DFT results

compound	system	method	remark	workfunction [eV]
bare Cu(111)	full inhibitor layer of p-toluidine (bound by toluidine → C7H8N* + ½ H2), 1.48 nm² cell, 4.0 molecules per nm²	r2SCAN+rVV10	-	3.36
clean TiN(100)	inhibitor layer of methanethiol (bound by MeSH → CH3S* + ½ H2), 1.78 nm² surface unit cell, packing density 0.6 molecules/nm²	r2SCAN+rVV10	its electronic state is in doubt	3.10